{"formula": "bare a-HfO₂", "case": "tetrakis(dimethylamido)hafnium adsorbed on a full inhibitor layer of aniline (bound by aniline → C6H6N* + H*; 1.7 per nm²), less one molecule per cell,, in-plane cell area 1.19 nm²", "xc": "optB88-vdW//r²SCAN+rVV10", "remark": "not checked against measurements; one patch of a glass that a learned potential made; the reference layer relaxed to a lower form", "adsorption energy of the intact molecule, negative when bound [eV]": -2.99}